Computed values

Q: What does r2SCAN+rVV10 give for C11H12ClNO4S [No. 2]?
A: The electron band mass is 7.80 m0.

Q: What does r2SCAN give for B1 Cu1 Pd3 Sr1 [No. 191]?
A: The hyperbolic bandwidth is 0.00 eV and the interband ε_2 averaged over 800–2500 nm is 25.

Task: estimate the r2SCAN result for Ge1 Rh1 S1 [No. 4].
Answer: Pugh ratio (K/G) 1.64, compressional wave velocity 6.08 km s⁻¹, shear-wave speed c_s 3.53 km s⁻¹, average speed of sound 3.92 km s⁻¹, Debye temp. 459 K and glass limit of κ_lat 1.1 W/m-K

Q: What does r2SCAN+rVV10 give for Sb3 Se3 Te1 [No. 217]?
A: The elastic stiffness constant C11 is 55.2 GPa, the elastic stiffness constant C12 is 19.8 GPa and the elastic stiffness constant C44 is 8.6 GPa.

Task: estimate the r2SCAN shifted to the HSE06 gap result for K2 O6 Pu1 U1 [No. 225].
Answer: long-wavelength refractive index 2.05, ε_∞ 4.20, refractive index at 589 nm 2.12, Abbe number 18, direct optical absorption onset E_onset at 1 μm⁻¹ 3.37 eV and computed optical absorption onset relative to E_g 0.49 eV

Task: estimate the r2SCAN result for Au1 Si3 Y1 [No. 10].
Answer: density of states at the Fermi energy including spin-orbit interaction 0.25 per eV per atom

Task: estimate the r2SCAN+rVV10 result for Cs1 Ho1 I6 Li2 [No. 148].
Answer: electron band mass 2.00 m0

Task: estimate the r2SCAN result for Ir4 Sc1 Zr3 [No. 47].
Answer: avg. Bader vol. (Sc) 9.8 Å³, avg. Bader vol. (Zr) 12.5 Å³ and avg. Bader vol. (Ir) 23.1 Å³

Task: estimate the r2SCAN result for Tb3Ru4Al12 [P63/mmc].
Answer: number of electrons in occupied 5d states per Tb atom 2.3, mean energy of the filled terbium 5d states measured from the Fermi level -2.29 eV, number of electrons in occupied 4d states per Ru atom 7.7, mean energy of the filled ruthenium 4d states measured from the Fermi level -2.31 eV, number of electrons in occupied 3p states per Al atom 2.1 and mean energy of the filled aluminum 3p states measured from the Fermi level -3.41 eV

Task: estimate the r2SCAN+rVV10 shifted to the HSE06 gap result for As2 Ca1 Sr2 [No. 72].
Answer: computed optical absorption onset relative to E_g 0.30 eV, direct optical absorption onset E_onset at 10 μm⁻¹ 2.46 eV, direct contribution to the absorption coefficient at 589 nm 3.6 per μm and limiting efficiency of a 0.5-micrometre-thick solar cell based on the direct absorption spectrum 19.3 %

Task: estimate the r2SCAN shifted to the HSE06 gap+SOC result for Tl2BiScS4 [P2/m].
Answer: long-wavelength refractive index 3.34, ε_∞ 11.1, refractive index at 589 nm 3.98, birefringence Δn at long wavelengths 0.130, birefringence value (Δn) at λ = 589 nm 0.358 and direct optical absorption onset E_onset at 1 μm⁻¹ 1.32 eV

Q: What does r2SCAN give for Ca2 Pt3 Ru1 Si4 [No. 115]?
A: The lightness in the CIE L*a*b* color space is 81, the a* (CIELAB colour) is -1, the b* (CIELAB color) is 5 and the C* is 6.

Task: estimate the r2SCAN+U result for Ce1 Ni1 O8 P2 [No. 164].
Answer: net spin moment 0.00 μ_B/atom

Task: estimate the r2SCAN+rVV10 result for As1 Na1 Se3 Sn1 [No. 11].
Answer: avg. Bader vol. (Na) 9.6 Å³, avg. Bader vol. (Sn) 23.5 Å³, avg. Bader vol. (As) 18.8 Å³ and avg. Bader vol. (Se) 32.1 Å³

Q: What does r2SCAN+rVV10 give for C10H9Cl2NO3 [No. 2]?
A: The avg. Bader vol. (C) is 8.6 Å³, the avg. Bader vol. (H) is 5.2 Å³, the avg. Bader vol. (O) is 17.2 Å³, the avg. Bader vol. (N) is 14.2 Å³ and the avg. Bader vol. (Cl) is 29.3 Å³.

Task: estimate the r2SCAN+rVV10 result for As5 La6 Te1 [No. 12].
Answer: atomic volume 30.1 A^3/atom

Task: estimate the r2SCAN result for Ag1 In6 Sn2 [No. 12].
Answer: partial DOS of Ag 4d states at E_F per eV and Ag atom 0.045, partial DOS of In 5s states at E_F per eV and In atom 0.13, partial DOS of In 5p states at E_F per eV and In atom 0.31, partial DOS of Sn 5s states at E_F per eV and Sn atom 0.073 and partial DOS of Sn 5p states at E_F per eV and Sn atom 0.44

Q: What does r2SCAN+U give for Mn1 Nb1 O6 Sr2 [No. 15]?
A: The ΔE_f is -3.02 eV atom⁻¹.

Q: What does r2SCAN+U give for Mn2ScInO6 [R3]?
A: The electron band mass is 1.80 m0.

Q: What does r2SCAN give for Au2 Mo1 Ni1 [No. 99]?
A: The density of states at the Fermi energy is 0.69 per eV per atom.

Q: What does r2SCAN give for Cu1 La3 O2 Se3 [No. 62]?
A: The avg. Bader vol. (La) is 20.1 Å³, the avg. Bader vol. (Cu) is 14.1 Å³, the avg. Bader vol. (O) is 13.5 Å³ and the avg. Bader vol. (Se) is 29.2 Å³.

Task: estimate the r2SCAN result for Mn1 Sc6 Sn2 [No. 189].
Answer: NN Sc–Mn separation 2.74 Å and NN Sc–Sn separation 2.99 Å

Task: estimate the HSE06 result for Cs3 Np1 S8 Sm3 [No. 166] (remark: 4f levels left out).
Answer: computed direct band gap 2.89 eV

Q: What does r2SCAN give for In2 O8 Pa1 Ta1 [No. 65]?
A: The ΔE_f is -2.79 eV atom⁻¹.